According to RPBE-D3//r2SCAN+rVV10, adsorbed TaF₅ on a bare monoclinic HfO₂ (1̄11) surface (molecular adsorption, coverage 0.76 nm⁻²) (remark: not checked against measurements; counts from the monomer, though the vapour can be largely dimers; at best metastable, as a reacted form is lower in r2SCAN+rVV10) has a binding energy to the surface (negative if bound) of -2.62 eV.